Computed values

(11-20) KHoS2 surface [#166], film 4.0 angstroms in thickness | SOGGA (remark: not the ground state; doubtful: it includes the strain energy of another functional's geometry) | surface energy 0.6 J/m²
PtPdSi [Cm], neutral Pd vacancy (11-fold site), 27-atom cell | DFT (r2SCAN) | density of states within about 0.4 eV of the Fermi level 0.197 states/eV per atom
Cu2In2SiGeSe8 [#5] | OFR2 (remark: doubtful: it includes the strain energy of another functional's geometry) | energy of mixing from CuInSiSe4 and CuInGeSe4 in the I-4 structure 1.404 meV/atom
(100) Fe3Ni surface [#71], film 8.6 angstroms in thickness | DFT (r2SCAN) | net magnetic moment 2.3 μB per atom
CaVGe3 [P63/mmc], (10-10) surface, 21.3 Å film | hybrid DFT (HSE06) | work function 4.0 eV
Sn6Se11S [#8] | r²SCAN+D3(BJ) (remark: doubtful) | hole mass (harmonic mean over directions) 0.573 m_e
Cu2Au6In [#71] | SOGGA (remark: doubtful: the cell and its end members may not have kept one structure) | energy of mixing from Cu8In and Au8In in the I4/mmm structure -18.65 meV/atom
Pt3In2 [#194] | AM05 (remark: doubtful) | density of states within about 0.4 eV of the Fermi level 0.226 states/eV per atom
MgIrP [#14] | DFT (LDA) | density of states within about 0.4 eV of the Fermi level 0.221 states/eV per atom
ScSbSe2Te [#1], Br on the Te site (BrTe) (next to 2 Sb and 1 Sc), 1 out of 6 | HSE06+D3(BJ) | theoretical widest gap near the Fermi level 0.501 eV | theoretical gap between filled and empty levels 0.000 eV
La2Rh4Ge3Si [#115], neutral La vacancy (VLa), supercell size: 30 atoms | DFT (r2SCAN) | mean outward shift of the defect site's first shell of neighbours -0.029 Å | largest shift of a host atom 0.092 Å
(110) Co2PtNi2 surface [#139], film 3.6 angstroms in thickness | DFT-PBEsol (remark: doubtful) | density of states within about 0.2 eV of the Fermi level 1.457 states/eV per atom
NbW7 [#123], Ti on the W site (TiW) (site 4 of 4), 1 out of 28 | r²SCAN+SOC (remark: doubtful: it includes the strain energy of another functional's geometry) | substitution energy -0.3 eV
La4CSe3 [P2/c] | DFT (r2SCAN) | formation energy -1.8 eV per atom
V3Cr5 [#123] | hybrid DFT (HSE06) | density of states within about 0.4 eV of the Fermi level 0.528 states/eV per atom
Ag2AuGaF6 [#12], neutral interstitial Cu atom (Cu_i), supercell size: 30 atoms | DFT-PBEsol | net spin moment of the cell 1 μB | largest spin moment on one atom 0.370 μB